Calculated properties

Compound, Symmetry, System, Method, Remark, Result, experiment
Li₂Zn₂InSb, R3m, -, MACE-MPA-0 (machine-learned potential), -, formation enthalpy -0.2 eV per atom, -
CaMnAsBi, I4/mmm, "+4.5% biaxial strain in the (001) plane, other dimensions held", HSE03, "doubtful: the step to a band edge, which was taken from another method's bands, may not hold here", "calculated direct gap E_g,dir 0.464 eV", -
B₁₂PbSn, P4/mmm, -, DFT-PBE, -, calculated bandgap 0.8 eV, -
Al₇P₄As₃, R3m, "R3m chemical order, 14% hetero-pairs", DFT (r2SCAN), -, calculated bandgap 1.6 eV, -
PbSc₂ZrO₆, R32, -, MACE-MPA-0 (machine-learned potential), -, lowest ω_opt(Γ) (< 0 if imaginary) -253.8 cm⁻¹, -
Nb₃Sb, Pm-3n, -2.4% biaxial strain parallel to (001), DFT (LDA), -, "E(ε) − E(0) 26.87 meV per atom; average in-plane normal stress (+ tensile, − compressive) -10.57 GPa", -
ordered Cd₀.₆₂₅Zn₀.₃₇₅Te, Cm, -, PBE+D3, -, m_h* (harmonic average over directions) 0.190 m_e, -
VSi4C5, Imm2, -, DFT-PBE, doubtful: it includes the strain energy of another functional's geometry, formation enthalpy -0.1 eV per atom, -
B1 InAs, -, -, PET-OMAD-S (machine-learned potential), -, Voigt–Reuss–Hill shear modulus 26.24 GPa; VRH Young's modulus 69.82 GPa; C11 151.3 GPa; C12 27.41 GPa; C44 13.48 GPa; ν_H 0.331, "InAs (F-43m): Young's modulus 74 GPa, Poisson's ratio 0.3; InAs (zincblende, F-43m): shear modulus 31.4 GPa (isotropic polycrystal average)"
NbWSi₄, Amm2, -1.2% biaxial strain parallel to (010), PET-OMAD-S (machine-learned potential), -, average volume per atom 14 Å^3/atom, -
InGaAl₂O₆, R3, uniaxially strained by -1.2% along [0001], DFT-PBEsol, doubtful, m_h* (harmonic average over directions) 1.633 m_e, -
ordered Si₂.₅Ge₀.₅C₂, I-4, -1% biaxial strain parallel to (001), DFT-PBE, -, calculated bandgap 0.8 eV, -